Lu-substituted Al0.83Sc0.17N in the rocksalt structure (Lu cation-site fraction 2.08%) (unstressed, disorder represented by a single Al39Sc8LuN48 quasirandom cell) was studied in r2SCAN+rVV10, where its effective coordination number of Al equals 5.9, its mean bond length of Al equals 2.050 Å, its effective coordination number of Sc equals 5.9, its mean bond length of Sc equals 2.142 Å, its effective coordination number of Lu equals 5.9 and its mean bond length of Lu equals 2.172 Å.